Relaxed structures from a DFT study of interstitial Ti inside the layer in free-standing monolayer 2H-WS2

They can include metastable forms and reference structures, such as a clean host or a free molecule. Learned potentials proposed many of the starting structures, and made any amorphous part.

A slab (S72TiW36, charge +2), relaxed in rev-vdW-DF2:
109
Lattice="19.0394 0 0 -9.5197 16.4886 0 0 0 19" pbc="T T F"
S -7.547 15.324 7.54
S 7.521 15.449 7.45
S 9.548 12.69 7.674
S 9.496 7.252 7.849
S 12.692 7.267 7.838
S -4.713 10.016 7.796
S 7.901 9.985 7.79
S 11.123 9.972 7.766
S -1.556 10.082 7.845
S 4.743 10.053 7.839
S -6.244 12.694 7.758
S 6.294 12.746 7.756
S -3.121 12.813 7.829
S 3.159 12.835 7.848
S 4.658 15.601 7.85
S 9.479 1.834 7.936
S 12.677 1.848 7.919
S 15.909 1.911 7.937
S 7.891 4.538 7.934
S 11.08 4.544 7.898
S 14.275 4.566 7.9
S -3.155 7.318 7.854
S 3.181 7.341 7.908
S 6.32 7.264 7.888
S 0.009 7.356 7.902
S 1.597 10.089 7.865
S 0.017 12.844 7.867
S -4.672 15.571 7.859
S -1.575 15.595 7.909
S 1.566 15.596 7.901
S 6.269 1.855 7.973
S 4.727 4.527 7.981
S -1.561 4.588 7.997
S 1.585 4.665 7.969
S 3.035 1.855 8.083
S 0.057 1.799 8.386
Ti 9.503 15.889 8.387
W 7.975 13.66 9.222
W 9.526 10.914 9.316
W 12.715 10.901 9.347
W 11.15 13.579 9.269
W 15.841 0.017 9.352
W 7.928 8.203 9.42
W 11.098 8.194 9.395
W 14.276 8.223 9.405
W -1.592 8.279 9.446
W -3.162 10.978 9.401
W 0.013 11.011 9.438
W 3.191 11.009 9.43
W 6.354 10.967 9.378
W -4.724 13.692 9.395
W -1.574 13.733 9.449
W 4.777 13.74 9.39
W 9.518 0 9.502
W 12.674 0.008 9.481
W 7.897 2.732 9.532
W 11.084 2.742 9.498
W 14.274 2.753 9.498
W 6.327 5.475 9.518
W 9.501 5.468 9.475
W 12.676 5.478 9.458
W 15.835 5.542 9.477
W 3.189 5.561 9.538
W 1.596 8.291 9.472
W 4.775 8.264 9.458
W 1.596 13.751 9.455
W -6.301 16.32 9.475
W -3.169 16.478 9.498
W 4.687 2.721 9.582
W 0.004 5.601 9.551
W -1.63 2.845 9.677
W 1.55 3.044 9.716
W 0.645 0.579 10.503
S 8.185 15.651 10.617
S 9.523 12.753 10.845
S 11.099 10.041 10.932
S 7.954 10.066 10.947
S -6.33 12.704 10.914
S 6.429 12.848 10.91
S 6.357 7.347 11.044
S 9.52 7.325 11.01
S 12.68 7.33 10.997
S -3.201 7.387 11.024
S -4.762 10.053 10.966
S -1.592 10.111 11.008
S 1.606 10.131 11.027
S 4.796 10.118 11.005
S -3.171 12.786 10.996
S 0.012 12.827 11.028
S 3.218 12.84 11.002
S -4.704 15.473 11.044
S 4.812 15.555 10.983
S 6.306 1.8 11.117
S 9.507 1.821 11.091
S 12.681 1.831 11.07
S 15.818 1.773 11.089
S 4.749 4.585 11.125
S 7.928 4.578 11.088
S 11.095 4.582 11.058
S 14.253 4.601 11.057
S -1.669 4.778 11.124
S 3.204 7.43 11.068
S -0.016 7.457 11.073
S -7.684 15.199 11.119
S -1.58 15.542 11.061
S 1.596 15.557 11.064
S 2.978 1.667 11.17
S 1.624 4.871 11.213
S -0.092 2.482 11.55
